DFT results

According to HSE06 on r²SCAN geometries, an interstitial Ga atom in hydrogenated amorphous silicon containing 10 at.% hydrogen (charge +1, mean over cells) (remark: not checked against measurements; a learned potential made the glass; a saddle is unconfirmed; an electronic state is unsure; may be too low, as a lower state was found) has a migration energy barrier to a distance of 10 Å, referenced to the lowest site of 2.35 eV.